Simulation summary

* amorphous InGaZnO4 (cooled at 270 K/ps), Ga atom (bonded to 4 O; 3.70 Å from the defect) at an O vacancy (charge +2; the missing O was bonded to 1 Ga and 2 Zn; nearest metals Ga at 2.0 Å, Ga at 3.0 Å, Zn at 3.0 Å, Zn at 3.0 Å and Ga at 3.1 Å): LAK on r²SCAN geometries (remark: such values missed their lab check; a learned potential made the glass; includes a lasting rearrangement of the glass) ⁷¹Ga quadrupolar coupling constant C_Q -21.3 MHz
* gaseous Y(MeCp)2⁺, singlet, cation of: bis(methylcyclopentadienyl)yttrium: ωB97X-D3(BJ) ZPE correction 6.130 eV
* RP-structured Sr$_2$ZrO$_4$, coherent (001) film at +2% biaxial strain, one P42/ncm domain, ideal R-P cell axes chosen so that a ≤ b, 0 K, strain held constant: DFT-LDA (remark: not checked against measurements) out-of-plane dielectric constant between fields of ±1 MV/cm 13.4, out-of-plane ΔP at 1 MV/cm 1.09 μC/cm2, out-of-plane energy storage density at 1 MV/cm 0.55 J/cm³
* gas-phase electron-impact dissociative ionization e + MoH(CO)3 → Mo(CO)3⁺ + H + 2e: B2GP-PLYP-D3(BJ)//ωB97X-D3(BJ) (remark: not checked against measurements) reaction threshold energy from thermochemistry at 0 K 9.76 eV
* aqueous reaction H2O + Si(OH)3(C(SiH3)3) → Si(OH)4 + SiH3(CH(SiH3)2), 1 M in pure H2O, no dissociation, no explicit solvent waters: PBE0-D3(BJ)/SMD//B3LYP-D4 (remark: checked against only a few measurements) free energy of reaction ΔG$_r$ (T = 25 °C) -81.5 kJ/mol
* gaseous [Lu(NH2)3]2: PBE0-D3(BJ) shortest Lu-N distance, centre to ligand 2.127 Å, upper end of the range of central Lu to ligand N distances 2.366 Å, IAO atomic charge at the Lu center 1.25 e, Bader charge of the central Lu atom 2.12 e, separation of the two central atoms 2.817 Å
* amorphous oxide with a metal composition of In:Ga:Zn = 5:1:3, O atom (bonded to 2 In, 1 Ga and 1 Zn at 2.03 to 2.18 Å), undefected host, quenched structure no. 3: r²SCAN with semicore states (remark: such values missed their lab check; a learned potential made the glass) C_Q (e²qQ/h) of ¹⁷O -2.42 MHz
* gas-phase dissociative ionization e⁻ + Ru(tBu-dad) → Ru + tBu-dad⁺ + 2 e⁻, tBu-dad: 1,4-di-tert-butyl-1,4-diazabutadiene: B2GP-PLYP-D3(BJ)//ωB97X-D3(BJ) (remark: not checked against measurements; a ground state's spin is unsure; an atom's spin-orbit lowering may be too small) reaction threshold energy from thermochemistry at 0 K 10.89 eV
* hydroxylated m-ZrO$_2$($\bar{1}$11) slab carrying 4.5 bridging OH per nm², MoCl5 adsorbed on a full inhibitor layer of bis(dimethylamino)dimethylsilane (bound by SiMe2(NMe2)2 + H* → SiC4H12N* + C2H7N; 2.3 per nm²), less one molecule per cell,, in-plane cell area 1.33 nm²: r²SCAN+rVV10 (remark: not checked against measurements; includes a rearrangement of the surface) energy of molecular adsorption, with negative values meaning bound -3.59 eV
* clean Ru(0001) surface, reaction [C6H15O3Si]* + MoO2Cl2 → Cl* + [C6H15O3Si]MoO2Cl* at a full inhibitor layer of trimethoxy(propyl)silane (bound by Si(nPr)(OMe)3 → SiC6H15O3* + ½ H2; 1.9 per nm²), in-plane cell area 1.57 nm²: optB88-vdW//r²SCAN+rVV10 (remark: not checked against measurements; other bonds change too) adsorbed-product state energy with respect to the isolated reactants -0.77 eV
* entrance-channel complex of the gas-phase ScCl$_3$ + CH$_3$OH → Sc(CH$_3$O)Cl$_2$ + HCl protolysis, total electron spin 0: PBE0-D3(BJ)//ωB97X-D3(BJ) (remark: not checked against measurements) ΔH(298 K) relative to separated reactants -133.0 kJ/mol
* homogeneous gas reaction MoO$_2$I$_2$ + HCHO → Mo(HCOO)(OH)I$_2$ (addition route): transition-state theory with Eckart tunneling on CCSD(T)//ωB97X-D3(BJ) (remark: not checked against measurements; needs a change of spin, so may be far slower; may be far slower at low pressure; a path in another spin may be far faster; its basis overbinds saddles with such heavy atoms, so the barrier is probably too low) log10 of the high-pressure-limit rate constant (cm³ molecule⁻¹ s⁻¹) for the singlet pathway at 100 °C -43.1, log10 of the high-pressure-limit rate constant (cm³ molecule⁻¹ s⁻¹) for the singlet pathway at 200 °C -37.7, log10 of the high-pressure-limit rate constant (cm³ molecule⁻¹ s⁻¹) for the singlet pathway at 300 °C -34.0, log10 of the high-pressure-limit rate constant (cm³ molecule⁻¹ s⁻¹) for the singlet pathway at 400 °C -31.3